With RPBE//rev-vdW-DF2, we obtain for TiI4* + Si* → SiI* + TiI3* on Ti5Si3(0001) (mixed Si/Ti termination) (remark: this method puts whole depositions too far uphill; the program warned about an electronic state) a reaction energy with each species adsorbed separately of -1.14 eV.

Calculations on a pair made of a silicon atom occupying a hafnium lattice site and an aluminum atom occupying a hafnium lattice site in hafnium zirconate in Pc, monoclinic (polar orthorhombic phase, Hf and Zr in alternate (001) planes, charge -1, atom: Al with 6 O at 1.88 to 2.01 Å, part of the defect) with r2SCAN yield a ground-state Bader charge of Al of 2.52 e.

Calculations on a pair made of a zinc atom occupying an aluminum lattice site and a magnesium atom occupying an aluminum lattice site in α-aluminium oxide (charge +1, spin 3/2, about C1 symmetry, nucleus: O with 3 Al at 1.87 to 2.06 Å and 1 Mg at 2.33 Å, with the most spin) with r2SCAN on HSE06 geometries yield a ¹⁷O NQCC of -9.63 MHz and an atomic spin population (Voronoi partitioning) of 0.594 electrons.

With LAK on r2SCAN geometries, we obtain for an O atom (bonded to 1 Ga and 2 Zn; 3.23 Å from the defect) at an O vacancy (charge +2; the missing O was bonded to 2 Ga and 2 Zn; nearest metals Ga at 1.7 Å, Zn at 2.1 Å, Ga at 2.5 Å, Zn at 2.7 Å and Ga at 3.1 Å) in a-InGaZnO4 (low density, 4.75 g/cc) (remark: such values missed their lab check; a learned potential made the glass; includes a lasting rearrangement of the glass) a ¹⁷O QCC (C_Q) of 4.87 MHz.